{"compound": "amorphous In-Ga oxide (In:Ga = 1:5)", "system": "Ga atom (neighbours O at 1.85, 1.88, 1.89 and 2.05 Å; nearest metal Ga at 2.71 Å; 1.48 Å from the defect) at an O vacancy (charge +1; the missing O was bonded to 3 Ga; nearest metals Ga at 1.5 Å, Ga at 1.9 Å, Ga at 2.1 Å, Ga at 3.2 Å and Ga at 3.5 Å)", "method": "r²SCAN", "remark": "not checked against measurements; a learned potential made the glass; this method's Ga and In couplings were 30 to 70% too small in two measured radicals; the isotropic part lacks core polarization; this form is never the stable one in HSE06", "Fermi contact term of the ⁶⁹Ga nucleus [MHz]": 356, "⁶⁹Ga principal hyperfine coupling (smallest in magnitude) [MHz]": 332, "intermediate-magnitude ⁶⁹Ga A-tensor principal component [MHz]": 336, "⁶⁹Ga HFC tensor principal value of greatest magnitude [MHz]": 399}
{"compound": "a-In–Ga–Zn–O with cation ratio In:Ga:Zn = 1:2:1", "system": "Ga atom (neighbours O at 1.87, 1.87, 1.88 and 1.93 Å; nearest metal Ga at 3.05 Å; 4.06 Å from the defect) at an O vacancy (charge +1; the missing O was bonded to 1 In and 2 Ga; nearest metals Ga at 1.7 Å, In at 2.0 Å, Ga at 2.4 Å, Zn at 2.7 Å and Ga at 3.6 Å)", "method": "r²SCAN", "remark": "not checked against measurements; a learned potential made the glass; this method's Ga and In couplings were 30 to 70% too small in two measured radicals; the isotropic part lacks core polarization; this form is never the stable one in HSE06", "Fermi contact term of the ⁶⁹Ga nucleus [MHz]": 62.9, "⁶⁹Ga principal hyperfine coupling (smallest in magnitude) [MHz]": 60.7, "intermediate-magnitude ⁶⁹Ga A-tensor principal component [MHz]": 61.0, "⁶⁹Ga HFC tensor principal value of greatest magnitude [MHz]": 66.9}
{"compound": "amorphous In-Ga-Zn oxide (In:Ga:Zn = 1:4:1)", "system": "Ga atom (neighbours O at 1.83, 1.88 and 1.95 Å; nearest metal Zn at 3.04 Å; 1.77 Å from the defect) with the most spin in its sphere at an O vacancy (charge +1; the missing O was bonded to 3 Ga; nearest metals Ga at 1.8 Å, Ga at 2.4 Å, Ga at 2.8 Å, Ga at 2.9 Å and Ga at 3.1 Å)", "method": "HSE06 on r²SCAN geometries", "remark": "not checked against measurements; a learned potential made the glass; this method's Ga and In couplings were 30 to 70% too small in two measured radicals; the isotropic part lacks core polarization; this form is never the stable one in HSE06", "Fermi contact term of the ⁶⁹Ga nucleus [MHz]": 3105, "⁶⁹Ga principal hyperfine coupling (smallest in magnitude) [MHz]": 3021, "intermediate-magnitude ⁶⁹Ga A-tensor principal component [MHz]": 3023, "⁶⁹Ga HFC tensor principal value of greatest magnitude [MHz]": 3272}
{"compound": "amorphous InGaZnO4 of low density (4.75 g/cm³)", "system": "Ga atom (neighbours O at 1.80, 1.82, 1.86 and 1.88 Å; nearest metal Ga at 2.75 Å; 4.09 Å from the defect) at interstitial H (charge 0; as H on metal; nearest metals Zn at 1.6 Å, Ga at 3.5 Å, Ga at 4.1 Å, Ga at 4.2 Å and In at 4.4 Å)", "method": "r²SCAN", "remark": "a learned potential made the glass; this method's Ga and In couplings were 30 to 70% too small in two measured radicals; the isotropic part lacks core polarization; this form is never the stable one in HSE06", "Fermi contact term of the ⁶⁹Ga nucleus [MHz]": -9.4, "⁶⁹Ga principal hyperfine coupling (smallest in magnitude) [MHz]": -1.9, "intermediate-magnitude ⁶⁹Ga A-tensor principal component [MHz]": -12.7, "⁶⁹Ga HFC tensor principal value of greatest magnitude [MHz]": -13.7}